Within harmonic transition-state theory on RPBE//rev-vdW-DF2, the reaction Rh(acac)(cod)* + O* → Rh(acac)* + cyclo[CH(O)CH2CH2CHCHCH2CH2CH]* on Rh(111) precovered with 7.6 O per nm² (1.57 nm² cell, acac: acetylacetonate, cod: 1,5-cyclooctadiene) (remark: the layer rearranges into a higher form than its reference, and a lower one may exist; the layer has a lower arrangement that the search missed; the barrier may be too high, as the path starts above the reactants' lowest state; the search may have missed a lower arrangement of the layer; the barrier may be too low, as DFT didn't follow the whole path; DFT didn't follow the whole path; may be too fast, as any rise to the separated fragments isn't counted) is found to have a log10 of the forward rate constant in s⁻¹ at 200 °C, per site at unit coverages of -38.2, a log10 of the forward rate constant in s⁻¹ at 300 °C, per site at unit coverages of -29.5 and a log10 of the forward rate constant in s⁻¹ at 400 °C, per site at unit coverages of -23.4.
the reaction Ir(C2H4)2(acac)* → Ir(CH3C(O)CC(CH3)O)(C2H4)2* + H* on Ir(211) precovered with 2.2 B per nm² (1.82 nm² cell, acac: acetylacetonate) was studied in harmonic transition-state theory on rev-vdW-DF2 (remark: this method missed its lab check on clean surfaces' barriers; it may split as it lands; may be too fast, as any rise to the separated fragments isn't counted), where its decadic logarithm of the forward rate coefficient in s⁻¹ at 200 °C equals 9.2, its decadic logarithm of the forward rate coefficient in s⁻¹ at 300 °C equals 9.8 and its decadic logarithm of the forward rate coefficient in s⁻¹ at 400 °C equals 10.3.
the reaction MoO2I2* → MoOI2* + O* on Mo(321) precovered with 5.4 Al per nm² (1.11 nm² cell) was studied in harmonic transition-state theory on optB88-vdW//rev-vdW-DF2 (remark: the same calculation in rev-vdW-DF2 missed its lab check on clean surfaces' barriers; it may split as it lands; may be too fast, as any rise to the separated fragments isn't counted), where its decadic logarithm of the forward rate coefficient in s⁻¹ at 200 °C equals 9.8, its decadic logarithm of the forward rate coefficient in s⁻¹ at 300 °C equals 10.3 and its decadic logarithm of the forward rate coefficient in s⁻¹ at 400 °C equals 10.7.
the dissociation of adsorbed Ru(CH<sub>2</sub>CHCHCH<sub>2</sub>)(CO)<sub>3</sub> into adsorbed Ru(CH<sub>2</sub>CHCHCH)(CO)<sub>3</sub> and H on H-precovered Ru(0001) (10.1 H atoms per nm²) (supercell area of 1.59 nm²) was studied in harmonic transition-state theory on RPBE//rev-vdW-DF2 (remark: a ligand is bound by another atom than usual; the search may have missed a lower arrangement of the layer; may be too fast, as any rise to the separated fragments isn't counted), where its decadic logarithm of the forward rate coefficient in s⁻¹ at 200 °C equals 7.6, its decadic logarithm of the forward rate coefficient in s⁻¹ at 300 °C equals 8.6 and its decadic logarithm of the forward rate coefficient in s⁻¹ at 400 °C equals 9.3.
Within harmonic transition-state theory on optB88-vdW//rev-vdW-DF2, the reaction Al(C2H5)3* → Al(C2H5)2* + C2H5* on Al-terminated θ-CuAl2(001) precovered with 2.2 Me-amd per nm² (1.83 nm² cell, Me-amd: N,N'-dimethylacetamidinate) (remark: the same calculation in rev-vdW-DF2 missed its lab check on clean surfaces' barriers; the surface itself rearranges; the layer has a lower arrangement that the search missed; the barrier may be too high, as the path starts above the reactants' lowest state; the saddle has no imaginary mode on a rigid slab; the layer rearranges into a higher form than its reference, and a lower one may exist; may be too fast, as any rise to the separated fragments isn't counted) is found to have a decadic logarithm of the forward rate coefficient in s⁻¹ at 200 °C of 3.1, a decadic logarithm of the forward rate coefficient in s⁻¹ at 300 °C of 4.5 and a decadic logarithm of the forward rate coefficient in s⁻¹ at 400 °C of 5.4.